Calculations on Na2CaZrSe4 (space group P2/m, no. 10) with r2SCAN+rVV10 yield a mh* along b of 0.26 m_0, a hole mass 4° off the a-axis of 0.86 m_0 and a hole effective mass at 4° from the c* axis of 5.5 m_0.

Calculations on CaY2Se4 (space group Cmcm, no. 63) with r2SCAN+rVV10 yield a mh* (∥ c) of 0.31 m_0, a mh* along b of 1.3 m_0 and a hole effective mass along the a axis of 3.0 m_0.

With r2SCAN+rVV10, we obtain for HfSn2F8 (space group C2/m, no. 12) a hole mass 7° off the a-axis of 1.4 m_0, a mh* along b of 1.6 m_0 and a hole effective mass at 7° from the c* axis of 4.3 m_0.

With r2SCAN+rVV10, we obtain for BaCu2GeSe4 (space group P3121, no. 152) a mh* (ab plane) of 0.70 m_0 and a mh* (∥ c) of 2.2 m_0.

With r2SCAN+U, we obtain for RbCoRuF6 (space group P-1, no. 2) a [01−1] hole mass of 2.2 m_0 and a [011] hole mass of 22 m_0.

Calculations on NaHfO(PO4) (space group C2/c, no. 15) with DFT (r2SCAN) yield a mh* (∥ c) of 0.31 m_0.

Calculations on Sr2Cu2TeO6Br2 (space group P21/c, no. 14) with DFT (r2SCAN) yield a mh* (∥ c) of 10 m_0, a mh* along b of 12 m_0 and a hole effective mass along a* of 44 m_0.

Calculations on K3Sr2MoO6 (space group C2/m) with r2SCAN+U yield a mh* along b of 41 m_0.